DFT results

[r²SCAN with spin–orbit coupling] mercury chromium selenide (HgCr₂Se₄) in No. 227: total spin magnetisation (μ₀M_spin) = 0.44 T [lab value: saturation moment per atom 0.8 μB (spinel)]
[r²SCAN with spin–orbit coupling] GeRbSe₃V in No. 11: total spin magnetisation (μ₀M_spin) = 0.15 T
[r²SCAN with spin–orbit coupling] Mn₃S₈Ti₃ in No. 166: total spin magnetisation (μ₀M_spin) = 0.13 T
[r²SCAN with spin–orbit coupling] AgGaCr4Se8 in F-43m: total spin magnetisation (μ₀M_spin) = 0.46 T
[r²SCAN with spin–orbit coupling] TiFeAl in Cmcm: total spin magnetisation (μ₀M_spin) = 0.36 T
[r²SCAN with spin–orbit coupling] Co₂CrGe in No. 225: total spin magnetisation (μ₀M_spin) = 1.01 T
[r²SCAN with spin–orbit coupling] CrNi₇ in No. 225: total spin magnetisation (μ₀M_spin) = 0.97 T
[r²SCAN with spin–orbit coupling] Fe₄Rh₃ in No. 139: total spin magnetisation (μ₀M_spin) = 1.91 T
[r²SCAN with spin–orbit coupling] GeMn₂Rh in No. 216: total spin magnetisation (μ₀M_spin) = 0.06 T
[r²SCAN with spin–orbit coupling] L21 Mn₂SiV: total spin magnetisation (μ₀M_spin) = 0.26 T
[r²SCAN with spin–orbit coupling] CaNi4In in F-43m: total spin magnetisation (μ₀M_spin) = 0.10 T
[r²SCAN with spin–orbit coupling] F₆GaGd in No. 148: total spin magnetisation (μ₀M_spin) = 0.67 T
[r²SCAN with spin–orbit coupling] Fe₂Rh₃V in No. 65: total spin magnetisation (μ₀M_spin) = 0.96 T
[r²SCAN with spin–orbit coupling] Fe₆Ga₂Ni in No. 71: total spin magnetisation (μ₀M_spin) = 1.75 T
[r²SCAN with spin–orbit coupling] austenitic GaMnNi₂: total spin magnetisation (μ₀M_spin) = 1.16 T [lab value: saturation magnetisation 0.603 T (Heusler, 290 K)]
[r²SCAN with spin–orbit coupling] CuMnPd₂ in No. 225: total spin magnetisation (μ₀M_spin) = 0.96 T
[r²SCAN with spin–orbit coupling] half-Heusler CoNbSb: total spin magnetisation (μ₀M_spin) = 0.22 T
[r²SCAN with spin–orbit coupling] BiMoO₆Sn in No. 102: total spin magnetisation (μ₀M_spin) = 0.10 T
[r²SCAN with spin–orbit coupling] η-Co₃NW₃: total spin magnetisation (μ₀M_spin) = 0.75 T
[r²SCAN with spin–orbit coupling] VMn4Ni15 in P4/mmm: total spin magnetisation (μ₀M_spin) = 1.15 T
[r²SCAN with spin–orbit coupling] ordered V₃Sn₀.₅Si₀.₅ in No. 200: total spin magnetisation (μ₀M_spin) = 0.15 T
[r²SCAN with spin–orbit coupling] Mo3Cr in Fm-3m: total spin magnetisation (μ₀M_spin) = 0.07 T
[r²SCAN with spin–orbit coupling] In₄MnPd₅ in No. 123: total spin magnetisation (μ₀M_spin) = 0.30 T
[r²SCAN with spin–orbit coupling] Cu₂MnZn in No. 225: total spin magnetisation (μ₀M_spin) = 0.90 T